formula  symmetry  case  functional  E<sub>strained</sub> − E<sub>unstrained</sub> [meV per atom]  uniaxial stress (tension positive) [GPa]
orthorhombic CoNiGeSi  Pmc2<sub>1</sub>  ε = -4.5% along [100], all other strain components zero  MACE-MPA-0 (machine-learned potential)  16.20  -9.507